Computed values

With r2SCAN+D3(BJ)-ATM, we obtain for low-cristobalite AlPO4 in C2221 a max. Γ phonon freq. (computed cell) of 1218 1/cm. With LDA, we obtain for Ga7As6Bi in I-4m2 a calculated Eg of 0.00 eV. With PET-OMat-S (machine-learned potential), we obtain for the Sr-Au-Ag compound SrAuAg in P-6m2 (remark: without LO-TO splitting) a highest phonon wavenumber at q = 0 (without LO–TO splitting) of 136 1/cm. Calculations on Ba3Sr3As4P2 in P-62m with PBEsol yield a Hill shear modulus of 21.44 GPa, a Hill Young's modulus EH of 54.94 GPa, a stiffness matrix element C11 of 66.16 GPa, a stiffness matrix element C12 of 30.04 GPa and a stiffness matrix element C13 of 29.37 GPa. With HSE06, we obtain for the Co-Ni-Ir compound Co9NiIr2 in P-62m (remark: doubtful: the run may have ended in a false, metastable or unconverged electronic or spin state) a magnetic moment of 1.65 μB/atom. With PET-OMat-S (machine-learned potential), we obtain for RuAl5 in P-3m1 a stiffness matrix element C44 of 31.93 GPa, a VRH Poisson's ratio of 0.332, a longitudinal sound velocity vl (polycrystalline) of 5.979 km s⁻¹, a polycrystalline transverse sound velocity of 3.002 km s⁻¹ and a Debye temperature from elastic wave velocities of 399.7 K. Calculations on Rh2Zn2InScO8 in C2/m with PBEsol (remark: doubtful) yield a static dielectric constant κ of 14.1. With HSE03, we obtain for the Zr-Ta compound ZrTa in P4/nmm (remark: without LO-TO splitting) a highest phonon wavenumber at q = 0 (without LO–TO splitting) of 179 1/cm. With AFQMC, we obtain for calcium zinc oxide (Ca2ZnO3) in Immm a cohesive energy of the solid of 4.741 eV atom⁻¹. Calculations on Hf3CN2 in P-62m with PET-OMAD-S (machine-learned potential) yield an E_f of -1.15 eV atom⁻¹. With HSE06, we obtain for ZrInSe in P4/nmm a softest optical mode frequency at q = 0 (negative if unstable) of 39.94 1/cm. Calculations on TlSiS3 in P-31m (+0.5% biaxial strain in the (0001) plane) with HSE06+D3(BJ) yield an average volume per atom of 21.6 A^3/atom.